(01-1) BaRh₂(P₂O₇)₂ surface (P-1), top layer O (out of RhO), then Rh (out of RhO) and O
functional: DFT (r2SCAN)
outer atoms move out from slab middle (O): -0.14 Å

C₁₆H₆O₈Pb₂ (C2/m), oxygen vacancy defect, Wyckoff 8j, x = 0.12, y = 0.13, z = 0.33
functional: DD-RSH-CAM
transition level above valence band (+2/+1): 0.92 eV
transition level below conduction band (+2/+1): 3.24 eV
transition level above valence band (+1/0): 1.79 eV
transition level below conduction band (+1/0): 2.37 eV
transition level above valence band (0/-1): 3.57 eV
transition level below conduction band (0/-1): 0.59 eV

SrBi₆O₄(PO₄)₄ (P-1), oxygen interstitial
functional: r2SCAN with HSE06 band edges
transition level above valence band (+4/+3): 0.34 eV
transition level below conduction band (+4/+3): 4.59 eV
transition level above valence band (+3/+2): 0.73 eV
transition level below conduction band (+3/+2): 4.20 eV
transition level above valence band (+2/+1): 0.82 eV
transition level below conduction band (+2/+1): 4.11 eV

(010) Ba₂BiAlS₅ surface (Pnma), top layer Ba, then S
functional: r2SCAN+rVV10
surface energy: 0.6 J/m²

LiBa₂ReN₄ (P2₁/m), manganese atom occupying a lithium lattice site
functional: r2SCAN with HSE06 band edges
remark: further charges may be stable
zero phonon line (electron capture at charge +2): 2.34 eV
relaxation energy (electron capture at charge +2): 0.66 eV
mean phonon energy (electron capture at charge +2): 63 meV
lower bound on the Huang Rhys factor (electron capture at charge +2): 10.5
classical barrier to nonradiative capture (electron capture at charge +2): 1.06 eV
emission peak if radiative (electron capture at charge +2): 1.68 eV

(010) Au₂P₃ surface (C2/m), top layer half a layer of P, then Au
functional: DFT (r2SCAN)
surface energy: 0.9 J/m²

MgHf2O5 (Cmcm), (001) surface, ending in MgO over O, from the bulk band edges
functional: DFT (r2SCAN)
electron affinity: 0.5 eV

(001) Ba₃Al₂N₄ surface (Pnna), top layer 3 Ba, then 2 N
functional: DFT (r2SCAN)
remark: The ionisation energy lies outside the usual range, so it may be wrong
surface energy: 0.7 J/m²